Calculated properties

transition-state theory on rev-vdW-DF2//r²SCAN+rVV10 run on α-cristobalite SiO₂(101) surface with 4.9 single silanols/nm², etch step (*O)3SiCl + HF(g) → (*O)2SiClF + *OH (HF breaking the Si-O back bond), 1.63 nm² surface cell (remark: r2SCAN+rVV10 missed its lab check on barriers) finished: log base 10 of the number of barrier crossings per second per open site from the gas at 25 °C and 1 Torr = -12.8, log base 10 of the number of barrier crossings per second per open site from the gas at 250 °C and 1 Torr = -6.3, log base 10 of the number of barrier crossings per second per open site from the gas at 600 °C and 1 Torr = -2.8, common logarithm of the rate coefficient in s⁻¹ for crossing the barrier from the adsorbed state at 25 °C = -12.0, common logarithm of the rate coefficient in s⁻¹ for crossing the barrier from the adsorbed state at 250 °C = -1.6, common logarithm of the rate coefficient in s⁻¹ for crossing the barrier from the adsorbed state at 600 °C = 3.9
LAK run on cubic TaN, r²SCAN geometry (remark: the lattice has imaginary phonons at 295 K in one or more functionals) finished: ballistic-limit conductance per cross-sectional area, current crossing the (001) plane = 1.48 ×10¹⁵ S/m², ballistic-limit conductance per cross-sectional area, current crossing the (110) plane = 1.64 ×10¹⁵ S/m², ballistic-limit conductance per cross-sectional area, current crossing the (111) plane = 1.68 ×10¹⁵ S/m²
ωB97X-D3(BJ) run on gaseous BClBr⁺, singlet, cation of: bromochloroboron finished: harm. freq. (mode 1/4, ascending) = 308 cm-1, harm. freq. (mode 2/4, ascending) = 309 cm-1, harm. freq. (mode 3/4, ascending) = 450 cm-1, harm. freq. (mode 4/4, ascending) = 1395 cm-1
r²SCAN run on beta-Si₃N₄, tin replacing silicon finished: Sn–N nearest-neighbour bond length for charge -2 = 2.12 Å, displacement of Sn from the lattice site in charge state -2 = 1.78 Å